{"compound": "MgYGe", "space_group": "I4/mmm", "system": "antimony-on-germanium substitution (Sb(Ge)), 1 in 10", "method": "TM", "D(E) averaged from about 0.4 eV below to about 0.4 eV above EF [states/eV per atom]": 0.339}
{"compound": "NbCrN", "space_group": "P4/nmm", "system": "P substituting for N, 1 in 8", "method": "r²SCAN", "D(E) averaged from about 0.4 eV below to about 0.4 eV above EF [states/eV per atom]": 0.380}
{"compound": "BaAgIn6", "space_group": "P4/mmm", "system": "platinum-on-silver substitution (Pt(Ag)), 1 in 4", "method": "HSE", "D(E) averaged from about 0.4 eV below to about 0.4 eV above EF [states/eV per atom]": 0.300}
{"compound": "YPd2Al", "space_group": "P6_3/mmc", "system": "nickel-on-aluminum substitution (Ni(Al)), 1 in 8", "method": "HSE", "D(E) averaged from about 0.4 eV below to about 0.4 eV above EF [states/eV per atom]": 0.445}
{"compound": "Zr2Si", "space_group": "I4/mcm", "system": "sodium-on-silicon substitution (Na(Si)), 1 in 8", "method": "GGA-PBEsol", "D(E) averaged from about 0.4 eV below to about 0.4 eV above EF [states/eV per atom]": 0.678}
{"compound": "Fe6PdPt3Ni4", "space_group": "P1", "method": "HSE", "remark": "doubtful: the cells may be in different spin or electronic states, so their differences needn't come from the stated change", "D(E) averaged from about 0.4 eV below to about 0.4 eV above EF [states/eV per atom]": 0.357, "DOS spin polarization near EF [%]": -42.59, "maximum site-projected spin moment [Bohr magnetons]": 3.353}
{"compound": "ScZrCoZn", "space_group": "F-43m", "system": "Ta substituting for Sc, 1 in 8", "method": "HSE", "D(E) averaged from about 0.4 eV below to about 0.4 eV above EF [states/eV per atom]": 0.459, "DOS spin polarization near EF [%]": 23.70, "total spin magnetic moment of the cell [Bohr magnetons]": 6.253, "maximum site-projected spin moment [Bohr magnetons]": 1.911}
{"compound": "Ta3VPd4", "space_group": "I4mm", "method": "rMS-RPBEl", "D(E) averaged from about 0.4 eV below to about 0.4 eV above EF [states/eV per atom]": 0.717}
{"compound": "primitive tetragonal YRh4B4", "method": "HSE", "D(E) averaged from about 0.4 eV below to about 0.4 eV above EF [states/eV per atom]": 0.320}
{"compound": "Gd2Pd6In", "space_group": "P-3m1", "method": "HSE", "D(E) averaged from about 0.4 eV below to about 0.4 eV above EF [states/eV per atom]": 0.276, "DOS spin polarization near EF [%]": 4.47, "maximum site-projected spin moment [Bohr magnetons]": 7.098}
{"compound": "Zr8N7", "space_group": "C2/m", "system": "phosphorus-on-nitrogen substitution (P(N)) (site 4 of 4), 1 in 14", "method": "BEEF-vdW", "D(E) averaged from about 0.4 eV below to about 0.4 eV above EF [states/eV per atom]": 0.361}
{"compound": "Mn2Co3NiAu2N", "space_group": "Fmm2", "method": "LDA", "D(E) averaged from about 0.4 eV below to about 0.4 eV above EF [states/eV per atom]": 0.971, "DOS spin polarization near EF [%]": -14.50, "maximum site-projected spin moment [Bohr magnetons]": 2.768}
{"compound": "HfZr15S8", "space_group": "P3m1", "method": "TPSS", "D(E) averaged from about 0.4 eV below to about 0.4 eV above EF [states/eV per atom]": 0.537}
{"compound": "BaAg2Bi2", "space_group": "Cmme", "system": "indium-on-bismuth substitution (In(Bi)) (5-fold site), 1 in 12", "method": "GGA-PBEsol", "remark": "doubtful", "D(E) averaged from about 0.4 eV below to about 0.4 eV above EF [states/eV per atom]": 0.333}
{"compound": "double perovskite Ba2NiOsO6", "system": "rubidium-on-barium substitution (Rb(Ba)), 1 in 8", "method": "vdW-DF-cx", "D(E) averaged from about 0.4 eV below to about 0.4 eV above EF [states/eV per atom]": 0.606, "DOS spin polarization near EF [%]": 18.07, "total spin magnetic moment of the cell [Bohr magnetons]": 13.11, "maximum site-projected spin moment [Bohr magnetons]": 1.527}
{"compound": "Ca2Pd4Ge3Si", "space_group": "P-4m2", "system": "neutral palladium monovacancy (V(Pd)) (site 3 of 3), 30-atom cell", "method": "BEEF-vdW", "D(E) averaged from about 0.4 eV below to about 0.4 eV above EF [states/eV per atom]": 0.475}